Computed values

ωB97M-V//ωB97X-D3(BJ) predicts that the gas-phase dissociation 1,3-C4H6 → CH2CHCCH2 + H (parent molecule: 1,3-butadiene) (remark: not checked against measurements) has a D_0 of 4.20 eV.

CCSD(T)//ωB97X-D3(BJ) gives the gas-phase dissociation IrCp(C2H4) → IrCp + C2H4 (remark: not checked against measurements) a D_0 of 2.97 eV.

ωB97M-V//ωB97X-D3(BJ) gives Ru(CO)4 → Ru(CO)3 + CO (gas phase) (remark: not checked against measurements) a D_0 of 1.61 eV.

r2SCAN-D4//ωB97X-D3(BJ) gives the gas-phase dissociation Mo(CO)5(OH2) → Mo(CO)5 + H2O (remark: not checked against measurements) a D_0 of 0.82 eV.

ωB97M-V//ωB97X-D3(BJ) predicts that the gas-phase dissociation GeMe3(SiMe3) → GeMe2(SiMe3) + CH3 (remark: not checked against measurements) has a D_0 of 3.27 eV.

PBE0-D3(BJ)//ωB97X-D3(BJ) predicts that the gas-phase dissociation MoClI → MoI + Cl (remark: not checked against measurements) has a D_0 of 3.81 eV.

B2GP-PLYP-D3(BJ)//ωB97X-D3(BJ) gives the gas-phase dissociation SeO2(OH) → SeO2 + OH (remark: not checked against measurements) a D_0 of 0.84 eV.

PBE0-D3(BJ)//ωB97X-D3(BJ) predicts that the gas-phase dissociation AlMe(OAc) → AlMe + OAc (remark: not checked against measurements) has a D_0 of 4.14 eV.

ωB97M-V//ωB97X-D3(BJ) gives Ru(OAc)3 → Ru(OAc)2 + OAc (gas phase) (remark: not checked against measurements) a D_0 of 3.37 eV.

r2SCAN-D4//ωB97X-D3(BJ) predicts that the gas-phase dissociation AlCl(OEt) → Al(OEt) + Cl (remark: not checked against measurements) has a D_0 of 3.28 eV.

ωB97M-V//ωB97X-D3(BJ) gives the gas-phase dissociation ZrCl3(NMe2) → ZrCl2(NMe2) + Cl (remark: not checked against measurements) a D_0 of 5.00 eV.

B2GP-PLYP-D3(BJ)//ωB97X-D3(BJ) predicts that the vapor-phase elimination of atomic Cl from HfFCl3 to give HfFCl2 (remark: not checked against measurements) has a D_0 of 5.26 eV.

B2GP-PLYP-D3(BJ)//ωB97X-D3(BJ) gives the vapor-phase elimination of atomic Cl from NbFCl to give NbF (remark: not checked against measurements) a D_0 of 5.21 eV.

B2GP-PLYP-D3(BJ)//ωB97X-D3(BJ) gives the gas-phase dissociation AlH2(OiPr) → AlH(OiPr) + H (remark: not checked against measurements) a D_0 of 3.51 eV.

PBE0-D3(BJ)//ωB97X-D3(BJ) gives SiF3(O2CH) → SiF3 + O2CH (gas phase) (remark: not checked against measurements) a D_0 of 5.13 eV.

ωB97M-V//ωB97X-D3(BJ) gives the vapor-phase elimination of atomic O from RuOF4 to give RuF4 (remark: not checked against measurements) a D_0 of 3.21 eV.

PBE0-D3(BJ)//ωB97X-D3(BJ) gives the gas-phase dissociation TeMe(vinyl) → Te(vinyl) + CH3 (remark: not checked against measurements) a D_0 of 2.21 eV.

ωB97M-V//ωB97X-D3(BJ) predicts that the gas-phase dissociation GeF2Cl → GeF2 + Cl (remark: not checked against measurements) has a D_0 of 1.56 eV.

B2GP-PLYP-D3(BJ)//ωB97X-D3(BJ) predicts that the vapor-phase elimination of atomic Si from HNSi to give NH (parent molecule: iminosilylene) (remark: not checked against measurements) has a D_0 of 6.47 eV.

ωB97M-V//ωB97X-D3(BJ) gives the gas-phase dissociation [LiBr]2 → LiBr + LiBr (remark: not checked against measurements) a D_0 of 2.03 eV.

B2GP-PLYP-D3(BJ)//ωB97X-D3(BJ) predicts that the gas-phase dissociation Cu(PMe3) → Cu + PMe3 (remark: not checked against measurements) has a D_0 of 0.90 eV.

B2GP-PLYP-D3(BJ)//ωB97X-D3(BJ) predicts that the gas-phase dissociation HfF4(thf) → HfF3(thf) + F (thf: tetrahydrofuran) (remark: not checked against measurements) has a D_0 of 7.02 eV.

PBE0-D3(BJ)//ωB97X-D3(BJ) predicts that the gas-phase dissociation GeCl2(OMe2) → GeCl2 + Me2O (remark: not checked against measurements) has a D_0 of 0.65 eV.

r2SCAN-D4//ωB97X-D3(BJ) predicts that the gas-phase dissociation Mo(O)HCl → Mo(O)H + Cl (remark: not checked against measurements) has a D_0 of 4.71 eV.